First-principles data

Within r2SCAN with HSE06 band edges, P vacancy in KSi2P3 (C2/c) (site 8f at 0.15 0.32 0.82) is found to have a luminescence band width at room temperature for capture of an electron by the defect with charge +1 of 0.33 eV. Within r2SCAN with HSE06 band edges, arsenic on the gallium site in Ga8SbAs7 (F-43m) (16e site (0.13, 0.13, 0.13)) (remark: further charges may be stable) is found to have a photoluminescence linewidth at room temperature for recombination of a valence-band hole with the defect in charge state 0 of 0.19 eV. An iron atom occupying a magnesium lattice site in BiMgSr2Sb (Cmc21) was studied in r2SCAN+rVV10 with HSE06 band edges, where its luminescence band width at room temperature for capture of an electron by the defect with charge +1 equals 0.26 eV. Within r2SCAN+rVV10 with HSE06 band edges, an aluminum monovacancy in chalcopyrite AlInAs2 (remark: further charges may be stable) is found to have a luminescence band width at room temperature for capture of an electron by the defect with charge -1 of 0.20 eV.